First-principles data

[PBE0-D3(BJ)/SMD//B3LYP-D4 with 12 explicit outer waters] complexation of aqueous Ge(C3H3O4)(OH)3(H2O) by C3H4O4 to form Ge(C3H2O4)2(H2O)2 plus 2 H2O, ligand, in any protonation state: malonate (remark: not checked against measurements, and ωB97M-V/SMD's mean absolute error on binding constants is 1.8 log units): log K at 25 °C = 4.3
[LC-ωPBE-D3(BJ)/SMD//B3LYP-D4 with no outer waters] aqueous-phase ligand exchange between [TaF(OH)4(H2O)] and HF yielding [TaF2(OH)3(H2O)] + H2O (remark: not checked against measurements, and ωB97M-V/SMD's mean absolute error on binding constants is 8.1 log units): log K at 25 °C = 9.3
[DLPNO-CCSD(T)/CBS//B3LYP-D4 plus ωB97M-V/SMD solvation with no outer waters and a literature proton hydration energy] aqueous ligand substitution [SnCl(OH)3(H2O)2] + H⁺ + Cl⁻ → [SnCl2(OH)2(H2O)2] + H2O (remark: not checked against measurements, and ωB97M-V/SMD's mean absolute error on binding constants is 8.1 log units): log K at 25 °C = 10.1
[ωB97M-V/C-PCM//B3LYP-D4 with no outer waters] aqueous equilibrium [VO2F2]⁻ + HF + H2O ⇌ [VOF3(OH)(H2O)]⁻ (remark: not checked against measurements, and ωB97M-V/SMD's mean absolute error on binding constants is 8.1 log units): log K at 25 °C = -0.5
[PBE0-D3(BJ)/SMD//B3LYP-D4 with 12 explicit outer waters] reaction [VO(O2)2(H2O)]⁻ + H2O2 ⇌ [VO(H2O2)(O2)2]⁻ + H2O in aqueous solution, ligand, in any protonation state: peroxide (remark: not checked against measurements, and ωB97M-V/SMD's mean absolute error on binding constants is 1.8 log units): log K at 25 °C = -3.2
[ωB97M-V/C-PCM//B3LYP-D4 with no outer waters] [SiF5(OH)]2- + HF = [SiF6]2- + H2O (aqueous) (remark: not checked against measurements, and ωB97M-V/SMD's mean absolute error on binding constants is 8.1 log units): log K at 25 °C = 11.7
[r²SCAN-D4/SMD//B3LYP-D4 with 12 explicit outer waters] MoO2(OH)2(H2O) + C6H6O = MoO2(C6H5O)(OH)(H2O)2 (aqueous), ligand, in any protonation state: phenolate (remark: not checked against measurements, and ωB97M-V/SMD's mean absolute error on binding constants is 1.8 log units): log K at 25 °C = 2.3
[r²SCAN-D4/SMD//B3LYP-D4 with 12 explicit outer waters] the aqueous equilibrium [CrO2(O2)(H2O)] + H2O2 ⇌ [CrO(O2)2(H2O)] + H2O, ligand, in any protonation state: peroxide (remark: not checked against measurements, and ωB97M-V/SMD's mean absolute error on binding constants is 1.8 log units): log K at 25 °C = 3.3